{"compound": "CdAsP", "space_group": "Pna2₁, no. 33", "method": "r²SCAN+rVV10", "density [g/cm³]": 4.85, "energy above competing phases [meV/atom]": 34, "cohesive energy [eV/atom]": 2.77}
{"compound": "Mg₃Mo₂O₉", "space_group": "Pnma, no. 62", "system": "no spin", "method": "r2SCAN meta-GGA", "density [g/cm³]": 3.44, "cohesive energy [eV/atom]": 5.53}
{"compound": "HfTi₂NbO", "space_group": "P4/mmm, no. 123", "system": "no spin", "method": "r2SCAN meta-GGA", "density [g/cm³]": 8.23, "cohesive energy [eV/atom]": 6.13, "states at Fermi level [per eV per atom]": 0.75}
{"compound": "Zn16Hf15MoO48", "space_group": "P1", "method": "r2SCAN meta-GGA", "density [g/cm³]": 8.14, "energy above competing phases [meV/atom]": 77, "cohesive energy [eV/atom]": 6.06}
{"compound": "Y₂CuAg", "space_group": "P4/mmm, no. 123", "method": "r2SCAN meta-GGA", "density [g/cm³]": 6.51, "energy above competing phases [meV/atom]": 12, "cohesive energy [eV/atom]": 4.02, "states at Fermi level [per eV per atom]": 0.55}
{"compound": "ZrRh₃Ge₂", "space_group": "Pmc2₁, no. 26", "method": "r2SCAN meta-GGA", "density [g/cm³]": 9.68, "energy above competing phases [meV/atom]": 71, "cohesive energy [eV/atom]": 5.70, "states at Fermi level [per eV per atom]": 0.46}
{"compound": "AlB2-type ZrB₂", "space_group": "P6/mmm, no. 191", "method": "r2SCAN meta-GGA", "density [g/cm³]": 6.07, "energy above competing phases [meV/atom]": -279, "cohesive energy [eV/atom]": 7.09, "states at Fermi level [per eV per atom]": 0.09, "experimental value": "density 6.085 g/cm³, cohesive energy 6.9983 eV per atom (derived from the formation enthalpy)"}
{"compound": "Ag2ZnIn2S5", "space_group": "I-42d", "method": "r2SCAN meta-GGA", "density [g/cm³]": 4.74, "energy above competing phases [meV/atom]": 14, "cohesive energy [eV/atom]": 3.32}
{"compound": "Mg6TiO8", "space_group": "Fm-3m", "method": "r2SCAN meta-GGA", "density [g/cm³]": 3.59, "energy above competing phases [meV/atom]": 32, "cohesive energy [eV/atom]": 5.55}
{"compound": "NaY(SO₄)₂", "space_group": "C2/m, no. 12", "method": "r²SCAN+rVV10", "density [g/cm³]": 3.11, "energy above competing phases [meV/atom]": 50, "cohesive energy [eV/atom]": 5.11, "experimental value": "NaY(SO4)2 (monoclinic, P21/m): density 3.311 g/cm³ (X-ray density, powder XRD)"}
{"compound": "Na3GaSe3", "space_group": "P21/c", "method": "r²SCAN+rVV10", "density [g/cm³]": 3.59, "energy above competing phases [meV/atom]": -3, "cohesive energy [eV/atom]": 3.22}
{"compound": "CaAsP₂", "space_group": "P1̄, no. 2", "method": "HSE06 hybrid DFT", "density [g/cm³]": 3.47, "energy above competing phases [meV/atom]": 39}
{"compound": "MgNbPt₂", "space_group": "I4/mmm, no. 139", "method": "r2SCAN meta-GGA", "density [g/cm³]": 13.05, "energy above competing phases [meV/atom]": 178, "cohesive energy [eV/atom]": 5.51, "states at Fermi level [per eV per atom]": 0.43}
{"compound": "HfTa₂C₂", "space_group": "Immm, no. 71", "method": "DFT (PBEsol)", "density [g/cm³]": 13.93, "energy above competing phases [meV/atom]": 55, "states at Fermi level [per eV per atom]": 0.29}
{"compound": "CoSi4", "space_group": "I4/mmm", "method": "DFT (PBEsol)", "density [g/cm³]": 4.11, "energy above competing phases [meV/atom]": 57, "states at Fermi level [per eV per atom]": 0.25}
{"compound": "SrNi2(AsO4)2", "space_group": "R-3", "method": "r²SCAN+U", "density [g/cm³]": 5.11, "energy above competing phases [meV/atom]": 5}
{"compound": "Sn2MoO6", "space_group": "P42/mnm", "method": "r2SCAN meta-GGA", "density [g/cm³]": 6.65, "energy above competing phases [meV/atom]": 65, "cohesive energy [eV/atom]": 5.13}
{"compound": "MnCo₃Ga₂", "space_group": "P4/nmm, no. 129", "method": "r2SCAN meta-GGA", "density [g/cm³]": 8.86, "energy above competing phases [meV/atom]": 0, "cohesive energy [eV/atom]": 4.07, "states at Fermi level [per eV per atom]": 0.41}
{"compound": "TaVO₅", "space_group": "P4/n, no. 85", "method": "r2SCAN meta-GGA", "density [g/cm³]": 5.70, "energy above competing phases [meV/atom]": 26, "cohesive energy [eV/atom]": 6.64}
{"compound": "ZnIn₂SnO₆", "space_group": "R3, no. 146", "method": "r2SCAN meta-GGA", "density [g/cm³]": 7.02, "energy above competing phases [meV/atom]": 40, "cohesive energy [eV/atom]": 4.43}
{"compound": "Ag₂MgGeS₄", "space_group": "I4̄, no. 82", "method": "r2SCAN meta-GGA", "density [g/cm³]": 4.10, "energy above competing phases [meV/atom]": 2, "cohesive energy [eV/atom]": 3.53}
{"compound": "spinel MgIn₂S₄", "method": "r²SCAN+rVV10", "density [g/cm³]": 4.07, "energy above competing phases [meV/atom]": -10, "cohesive energy [eV/atom]": 3.83, "experimental value": "density 4.132 g/cm³ (spinel, X-ray density)"}
{"compound": "Sr₄AlTi₂NbO₁₂", "space_group": "I4/mmm, no. 139", "method": "r²SCAN+rVV10", "density [g/cm³]": 5.34, "energy above competing phases [meV/atom]": 3, "cohesive energy [eV/atom]": 6.56}
{"compound": "As4Te4", "space_group": "P21/c", "method": "r²SCAN+rVV10", "density [g/cm³]": 5.55, "energy above competing phases [meV/atom]": 57, "cohesive energy [eV/atom]": 2.73}
{"compound": "Rh₂ZnGe", "space_group": "Fm3̄m, no. 225", "method": "r2SCAN meta-GGA", "density [g/cm³]": 10.60, "energy above competing phases [meV/atom]": 49, "cohesive energy [eV/atom]": 4.58, "states at Fermi level [per eV per atom]": 0.35}
{"compound": "MgGa₂GeN₄", "space_group": "Pmn2₁, no. 31", "method": "r2SCAN meta-GGA", "density [g/cm³]": 5.26, "energy above competing phases [meV/atom]": 4, "cohesive energy [eV/atom]": 4.49}
{"compound": "Cs24Pr8InSb15O48", "space_group": "P3m1", "method": "r2SCAN meta-GGA", "density [g/cm³]": 5.17, "energy above competing phases [meV/atom]": 17}
{"compound": "Ti₅Rh₆Cu", "space_group": "Immm, no. 71", "method": "r2SCAN meta-GGA", "density [g/cm³]": 8.85, "energy above competing phases [meV/atom]": 15, "cohesive energy [eV/atom]": 5.75, "states at Fermi level [per eV per atom]": 0.72}
{"compound": "Rb2Au17", "space_group": "R-3m", "method": "r2SCAN meta-GGA", "density [g/cm³]": 15.16, "energy above competing phases [meV/atom]": 39, "cohesive energy [eV/atom]": 3.21, "states at Fermi level [per eV per atom]": 0.27}
{"compound": "Cd5TeSe4", "space_group": "R3m", "method": "r²SCAN+rVV10", "density [g/cm³]": 5.65, "energy above competing phases [meV/atom]": 12, "cohesive energy [eV/atom]": 2.67}
{"compound": "LaNi5Ge3", "space_group": "Cmcm", "method": "DFT (PBEsol)", "density [g/cm³]": 8.21, "energy above competing phases [meV/atom]": 2, "states at Fermi level [per eV per atom]": 0.56}
{"compound": "Sc₃CO₂", "space_group": "Immm, no. 71", "method": "r2SCAN meta-GGA", "density [g/cm³]": 4.28, "energy above competing phases [meV/atom]": -47, "cohesive energy [eV/atom]": 6.79, "states at Fermi level [per eV per atom]": 0.22}